DFT results

rev-vdW-DF2 predicts that the band of the bend of GeH bonded to Ge and two Si (4 modes per cell) at the reacting site before the step BH3(g) + H* → BH2* + H2(g) (at a surface Ge atom next to Ge) on H-passivated Si(001)-2×1 (2.4 nm² cell) (remark: not checked against measurements) has an infrared intensity (per cell, field normal to the surface) of 0.2 km/mol.